Calculated properties

formula; symmetry; system; functional; remark; result
monoclinic HfO2; P2_1/c, monoclinic; W_i center; hybrid DFT (HSE06); "a lower state may be missing; a further charge may be stable; this method missed its lab check"; "q_max (stable charge states) 6 e; lowest value of q among the stable charge states 0.00 e"
the gas-phase dissociative electron attachment e⁻ + RuO → Ru⁻ + O; -; -; r²SCAN-D4//ωB97X-D3(BJ); "not checked against measurements; an atom's spin-orbit lowering may be too small"; thermochemical threshold at 0 K 4.40 eV